Calculated properties

| Formula | Space group | System | Theory | Remark | Isotropic ⁵⁷Fe hyperfine coupling constant A$_{iso}$ [MHz] | ⁵⁷Fe dipolar hyperfine parameter A$_{dip}$ (A∥ = A$_{iso}$ + 2A_dip) [MHz] |
|---|---|---|---|---|---|---|
| Si | - | interstitial Fe atom paired with an interstitial H atom, charge 0, spin 3/2, about Cs symmetry, nucleus: Fe with 9 Si at 2.39 to 2.88 Å, part of the defect and with the most spin | DFT-HSE06 | transition-metal guests' couplings missed their lab check; the orbital term is left out, and may be large | -14.0 | -2.64 |
| wurtzite GaN | P63mc | Fe on Ga's site next to a vacancy of N, charge 0, spin 2, about Cs symmetry, nucleus: Fe with 3 N at 1.99 to 2.03 Å, part of the defect and with the most spin | DD-PBE0 on HSE06 geometries | transition-metal guests' couplings missed their lab check; the orbital term is left out, and may be large | -10.4 | 5.34 |